Task: estimate the PBE result for NbZrHfTiO₈ (Pmmm) (remark: doubtful: it includes the strain energy of another functional's geometry).
Answer: ΔH_mix relative to TiHf₂NbO₈ (Pmmm) and TiZr₂NbO₈ (Pmmm) 2.696 meV per atom